At the DFT-PBEsol level, ordered Hf$_{0.25}$Ti$_{0.75}$O$_2$ in Pmmm shows a volume per atom of 11.0 Å3/atom.